- ordered SnS0.5Se1.5 (Pm, #6), nanosheet, 2 monolayers: PBE+D3(BJ) ⟨dNN⟩ 2.665 angstrom, thickness t measured between outermost atomic centres 9.204 angstrom, average interlayer spacing 5.981 angstrom
- WMo6 (C2/m), (110) surface, 4.3 Å film: GGA-PBE ⟨dNN⟩ 2.473 angstrom, z_max − z_min of the slab's atomic positions 3.181 angstrom, shortest interatomic distance 2.448 angstrom
- ordered PbSe0.125S0.875, nanosheet: r²SCAN ⟨dNN⟩ 2.676 angstrom, thickness t measured between outermost atomic centres 2.897 angstrom, length of lattice vector a 8.480 angstrom, mean Se–neighbor distance (5 nearest neighbors) 2.996 angstrom, mean S–neighbor distance (5 nearest neighbors) 2.930 angstrom
- matlockite-type BaFI (P4/nmm), (100) surface, 6.9 Å film: GGA-PBEsol ⟨dNN⟩ 2.883 angstrom, z_max − z_min of the slab's atomic positions 4.934 angstrom, shortest interatomic distance 2.529 angstrom
- ordered In0.6Al0.4P0.6As0.4(11-20) (R3m, #160), d_slab = 8.3 Å: GGA-PBE ⟨dNN⟩ 2.477 angstrom, z_max − z_min of the slab's atomic positions 7.285 angstrom, shortest interatomic distance 2.339 angstrom
- TaVN2(11-20) (P-6m2, #187), d_slab = 5.7 Å: GGA-PBE ⟨dNN⟩ 2.008 angstrom, z_max − z_min of the slab's atomic positions 4.266 angstrom, shortest interatomic distance 1.920 angstrom
- In3Al2GaSe4Te2, sheet: r²SCAN ⟨dNN⟩ 2.532 angstrom, thickness t measured between outermost atomic centres 5.551 angstrom, length of lattice vector a 4.002 angstrom, cell length b 20.70 angstrom, mean Ga–neighbor distance (4 nearest neighbors) 2.528 angstrom, mean Al–neighbor distance (4 nearest neighbors) 2.547 angstrom
- calcium nitride bromide(11-20) (R-3m, #166), d_slab = 7.3 Å: GGA-PBEsol ⟨dNN⟩ 2.431 angstrom, z_max − z_min of the slab's atomic positions 6.113 angstrom, shortest interatomic distance 2.218 angstrom
- ordered CdS0.6Se0.4(11-20) (R-3m, #166), d_slab = 4.0 Å: GGA-PBE ⟨dNN⟩ 2.530 angstrom, z_max − z_min of the slab's atomic positions 2.541 angstrom, shortest interatomic distance 2.490 angstrom
- MnP-type nickel monosilicide(010), d_slab = 8.5 Å: GGA-PBE ⟨dNN⟩ 2.268 angstrom, z_max − z_min of the slab's atomic positions 6.647 angstrom, shortest interatomic distance 2.249 angstrom
- Al3P2As(11-20) (P3m1, #156), d_slab = 3.9 Å: GGA-PBE ⟨dNN⟩ 2.329 angstrom, z_max − z_min of the slab's atomic positions 2.613 angstrom, shortest interatomic distance 2.304 angstrom
- CaPd2As2(100) (I4/mmm, #139), d_slab = 8.6 Å: r²SCAN ⟨dNN⟩ 2.581 angstrom, z_max − z_min of the slab's atomic positions 6.931 angstrom, shortest interatomic distance 2.437 angstrom
- tetragonal rutile tin(IV) oxide(001), d_slab = 4.8 Å: GGA-PBEsol ⟨dNN⟩ 1.966 angstrom, z_max − z_min of the slab's atomic positions 3.389 angstrom, shortest interatomic distance 1.952 angstrom
- Sc2Ni2Sn(100) (P4/mbm, #127), d_slab = 10.5 Å: GGA-PBEsol ⟨dNN⟩ 2.559 angstrom, z_max − z_min of the slab's atomic positions 9.051 angstrom, shortest interatomic distance 2.446 angstrom
- matlockite-type lanthanum oxide chloride(100), d_slab = 12.4 Å: r²SCAN ⟨dNN⟩ 2.574 angstrom, z_max − z_min of the slab's atomic positions 10.36 angstrom, shortest interatomic distance 2.264 angstrom
- AlGa2P3 (Cmc21), (100) surface, 11.6 Å film: GGA-PBE ⟨dNN⟩ 2.352 angstrom, z_max − z_min of the slab's atomic positions 10.04 angstrom, shortest interatomic distance 2.315 angstrom
- AlB2P3(11-20) (P3m1, #156), d_slab = 5.1 Å: GGA-PBE ⟨dNN⟩ 2.007 angstrom, z_max − z_min of the slab's atomic positions 4.350 angstrom, shortest interatomic distance 1.928 angstrom
- GaAlO3(11-20) (R-3, #148), d_slab = 9.8 Å: GGA-PBEsol ⟨dNN⟩ 1.854 angstrom, z_max − z_min of the slab's atomic positions 9.341 angstrom, shortest interatomic distance 1.758 angstrom
- columbium carbide(10-10) (P6_3/mmc, #194), d_slab = 16.2 Å: GGA-PBE ⟨dNN⟩ 2.212 angstrom, z_max − z_min of the slab's atomic positions 14.77 angstrom, shortest interatomic distance 2.152 angstrom
- molybdenum monocarbide(10-10) (P6_3/mmc, #194), d_slab = 5.0 Å: GGA-PBEsol ⟨dNN⟩ 2.089 angstrom, z_max − z_min of the slab's atomic positions 3.697 angstrom, shortest interatomic distance 2.078 angstrom
- AgCuAl, (100) slab, thickness of about 8 Å, with substitution of the outermost Ag by Ni: GGA-PBE ⟨dNN⟩ 2.530 angstrom, thickness t measured between outermost atomic centres 6.292 angstrom, shortest interatomic distance between a substituted site and the remainder of the film 2.447 angstrom
- PtNiAl2(110) (P4/mmm, #123), d_slab = 6.3 Å: GGA-PBEsol ⟨dNN⟩ 2.498 angstrom, z_max − z_min of the slab's atomic positions 4.345 angstrom, shortest interatomic distance 2.399 angstrom
- cesium hexabromoplatinate(IV), (110) slab, thickness of about 8 Å, with substitution of the outermost Br by F: GGA-PBEsol ⟨dNN⟩ 2.467 angstrom, thickness t measured between outermost atomic centres 5.553 angstrom, shortest interatomic distance between a substituted site and the remainder of the film 2.005 angstrom
- CaCo2As2(101) (I4/mmm, #139), d_slab = 3.7 Å: GGA-PBEsol ⟨dNN⟩ 2.336 angstrom, z_max − z_min of the slab's atomic positions 3.169 angstrom, shortest interatomic distance 2.182 angstrom
- platinum, (111) slab, thickness of about 14 Å, with substitution of the outermost Pt by Cu: GGA-PBEsol ⟨dNN⟩ 2.647 angstrom, thickness t measured between outermost atomic centres 10.95 angstrom, shortest interatomic distance between a substituted site and the remainder of the film 2.587 angstrom
- rock salt barium monosulfide(110) (Fm-3m, #225), d_slab = 6.7 Å: GGA-PBEsol ⟨dNN⟩ 3.108 angstrom, z_max − z_min of the slab's atomic positions 4.323 angstrom, shortest interatomic distance 3.096 angstrom
- Cd2AsCl (R3m), (11-20) surface, 8.8 Å film: GGA-PBEsol ⟨dNN⟩ 2.552 angstrom, z_max − z_min of the slab's atomic positions 7.780 angstrom, shortest interatomic distance 2.511 angstrom
- L12 AlCu3(111), d_slab = 8.5 Å: GGA-PBE ⟨dNN⟩ 2.588 angstrom, z_max − z_min of the slab's atomic positions 6.569 angstrom, shortest interatomic distance 2.582 angstrom
- ordered Hf0.5Zr0.5O2(100) (I-4m2, #119), d_slab = 6.0 Å: GGA-PBEsol ⟨dNN⟩ 1.982 angstrom, z_max − z_min of the slab's atomic positions 4.832 angstrom, shortest interatomic distance 1.904 angstrom
- Ta5As4(110) (I4/m, #87), d_slab = 6.9 Å: GGA-PBEsol ⟨dNN⟩ 2.619 angstrom, z_max − z_min of the slab's atomic positions 4.660 angstrom, shortest interatomic distance 2.600 angstrom
- Cd2ZnTe3(11-20) (P3m1, #156), d_slab = 6.8 Å: GGA-PBE ⟨dNN⟩ 2.733 angstrom, z_max − z_min of the slab's atomic positions 5.104 angstrom, shortest interatomic distance 2.620 angstrom
- cesium silicofluoride(110) (Fm-3m, #225), d_slab = 9.4 Å: r²SCAN ⟨dNN⟩ 2.005 angstrom, z_max − z_min of the slab's atomic positions 8.478 angstrom, shortest interatomic distance 1.678 angstrom